Calculated properties

With PBE, we obtain for a Fe-for-Ga substitution (Fe_Ga) in rhombohedral In3GaAs4 (R3m, #160) (1 in every 4 substituted) (remark: doubtful: the moment doesn't fit the electron count, so bands are partly filled on this k-mesh) a net magnetic moment of the simulation cell (spin only) of 4.551 μB and a max. atomic spin moment m_s of 3.314 μB.
Calculations on a P-for-S substitution (P_S) in orthorhombic Cs2MnS2 (Ibam, #72) (25% P doping) with PBEsol yield a net magnetic moment of the simulation cell (spin only) of 9 μB and a max. atomic spin moment m_s of 3.826 μB.
With LDA, we obtain for a N-for-O substitution (N_O) (site 1 of 3) in monoclinic HfSi3O8 (C2/m, #12) (12.5% N doping) a net magnetic moment of the simulation cell (spin only) of 1 μB and a max. atomic spin moment m_s of 0.566 μB.
With optB86b-vdW+U, we obtain for a Pb-for-Na substitution (Pb_Na) (7-fold site) in monoclinic Na4MnFeCl8 (P2/m, #10) (12.5% Pb doping) a net magnetic moment of the simulation cell (spin only) of 17 μB and a max. atomic spin moment m_s of 4.608 μB.
Calculations on a S-for-Cl substitution (S_Cl) (site 1 of 2) in α-molybdenum trichloride (C2/m, #12) (1 in every 24 substituted) with LDA yield a net magnetic moment of the simulation cell (spin only) of 1 μB and a max. atomic spin moment m_s of 1.151 μB.
Calculations on a N-for-O substitution (N_O) in xenotime yttrium phosphate (I4_1/amd, #141) (1 in every 24 substituted) with r²SCAN yield a net magnetic moment of the simulation cell (spin only) of 1 μB and a max. atomic spin moment m_s of 0.494 μB.
Calculations on a neutral vacant B site (Va_B) in rhombohedral barium hexaboride (BaB6) (R-3m, #166) (28-atom supercell at +3% (111) epitaxial strain) with LAK (remark: doubtful) yield a net magnetic moment of the simulation cell (spin only) of 0.225 μB and a max. atomic spin moment m_s of 0.215 μB.
Calculations on a neutral vacant I site (Va_I) in orthorhombic Ba2OI2 (Ibam, #72) (supercell of 30 atoms) with PBE+D3 yield a net magnetic moment of the simulation cell (spin only) of 0.988 μB and a max. atomic spin moment m_s of 0.252 μB.
With PBE, we obtain for a neutral F interstitial (F_i) in hexagonal LiMnF3 (P6_322, #182) (supercell of 30 atoms) (remark: not the ground state) a net magnetic moment of the simulation cell (spin only) of 29 μB.
Calculations on an I-for-Te substitution (I_Te) (site 1 of 3) in a sheet of Sb4S3Te3 (1 in every 6 substituted) with PBEsol (remark: doubtful) yield a net magnetic moment of the simulation cell (spin only) of 0.316 μB and a max. atomic spin moment m_s of 0.020 μB.
With PBE0, we obtain for a neutral In-on-P antisite in In3AlGa2P3As3 (P31m) (36-atom cell) (remark: doubtful) a net magnetic moment of the simulation cell (spin only) of 2 μB.
Calculations on a N-for-O substitution (N_O) (4-fold site) in orthorhombic hafnia (HfO2) (Pbca, #61) (1 in every 32 substituted) with r²SCAN yield a net magnetic moment of the simulation cell (spin only) of 1 μB and a max. atomic spin moment m_s of 0.584 μB.
With r²SCAN, we obtain for a P-for-O substitution (P_O) (next to 1 Zr) in tetragonal PZT 50/50 (Pb2ZrTiO6) (P4mm, #99) (16.7% P doping) (remark: doubtful: the moment doesn't fit the electron count, so bands are partly filled on this k-mesh) a net magnetic moment of the simulation cell (spin only) of 0.599 μB and a max. atomic spin moment m_s of 0.158 μB.
Calculations on a neutral S interstitial (S_i) in trigonal ZrTiS4 (P-3m1, #164) (supercell of 24 atoms) with r2SCAN+D3(BJ) (remark: doubtful) yield a net magnetic moment of the simulation cell (spin only) of 0.250 μB and a max. atomic spin moment m_s of 0.044 μB.
With vdW-DF-cx, we obtain for a B-for-C substitution (B_C) in orthorhombic SiCO4 (C222_1, #20) (1 in every 4 substituted) a net magnetic moment of the simulation cell (spin only) of 0.932 μB and a max. atomic spin moment m_s of 0.158 μB.
With PBEsol, we obtain for a neutral vacant Cd site (Va_Cd) (site 4 of 6) in monoclinic Cd3SSe2 (Cm, #8) (supercell of 36 atoms) (remark: doubtful) a net magnetic moment of the simulation cell (spin only) of 0.340 μB and a max. atomic spin moment m_s of 0.055 μB.
With r²SCAN, we obtain for a neutral vacant O site (Va_O) (next to 1 Li and 3 Mn) in rhombohedral Li2MgMn3O8 (R-3m, #166) (supercell of 28 atoms) a net magnetic moment of the simulation cell (spin only) of 18 μB and a max. atomic spin moment m_s of 2.879 μB.
With PBE+D3(BJ), we obtain for a Te-for-I substitution (Te_I) (11-fold site) in hexagonal barium iodide (BaI2) (P-62m, #189) (16.7% Te doping) a net magnetic moment of the simulation cell (spin only) of 1 μB and a max. atomic spin moment m_s of 0.218 μB.
Calculations on a Hg-for-In substitution (Hg_In) (site 2 of 3) in trigonal TlIn3N4 (P3m1, #156) (1 in every 12 substituted) with PBE+D3 (remark: doubtful) yield a net magnetic moment of the simulation cell (spin only) of 0.000 μB and a max. atomic spin moment m_s of 0.000 μB.
With PBE, we obtain for a neutral Sb-on-In antisite defect (Sb_In) in trigonal GaInSb2 (P3m1, #156) (supercell of 36 atoms) (remark: doubtful) a net magnetic moment of the simulation cell (spin only) of 0.253 μB and a max. atomic spin moment m_s of 0.033 μB.
With LDA, we obtain for a Mn-for-Si substitution (Mn_Si) in zincblende SiGe (1 in every 27 substituted) (remark: doubtful: the moment doesn't fit the electron count, so bands are partly filled on this k-mesh) a net magnetic moment of the simulation cell (spin only) of 2.753 μB and a max. atomic spin moment m_s of 2.991 μB.
With PBEsol, we obtain for a Sn-for-Al substitution (Sn_Al) in cubic cesium aluminate (CsAlO2) (Fd-3m, #227) (1 in every 8 substituted) a net magnetic moment of the simulation cell (spin only) of 0.927 μB and a max. atomic spin moment m_s of 0.203 μB.
Calculations on a Mg-for-Al substitution (Mg_Al) (site 1 of 2) in monoclinic GaAl2B2N5 (Cm, #8) (25% Mg doping) with WC (remark: doubtful) yield a net magnetic moment of the simulation cell (spin only) of 0.340 μB and a max. atomic spin moment m_s of 0.052 μB.
With HSE06, we obtain for a neutral vacant I site (Va_I) in trigonal NaAg2Br2I (P3m1, #156) (supercell of 24 atoms) (remark: doubtful) a net magnetic moment of the simulation cell (spin only) of 0.500 μB and a max. atomic spin moment m_s of 0.052 μB.